Calculated properties

Calculations on AlB<sub>5</sub>N<sub>6</sub> (R3) with r2SCAN meta-GGA yield a computed energy gap of 5.77 eV. With HSE06+D3(BJ), we obtain for S<sub>2</sub>SnTe<sub>2</sub>Zr (P3m1) (+1.5% uniaxial deformation along [11-20]) a computed energy gap of 0.00 eV. With HSE06 hybrid DFT, we obtain for Hg<sub>3</sub>MgSe<sub>4</sub> (P-43m) (same cell size and shape as MgHg<sub>3</sub>S<sub>4</sub>) a computed energy gap of 1.11 eV. With r2SCAN meta-GGA, we obtain for BiO<sub>4</sub>Rb<sub>2</sub>Sb (C2) a computed energy gap of 2.38 eV. With HSE06 hybrid DFT, we obtain for Mo<sub>3</sub>W<sub>2</sub> (Fmmm) a computed energy gap of 0.00 eV. With PBE0-1/3, we obtain for Al<sub>3</sub>InP<sub>4</sub> (P-4m2) (at p = 1 GPa) a computed energy gap of 3.32 eV. With mBJ, we obtain for calcium scandium oxide (Fd-3m) a computed energy gap of 5.17 eV. Calculations on NaSrP (P4/nmm) with DFT (PBEsol) yield a computed energy gap of 0.30 eV.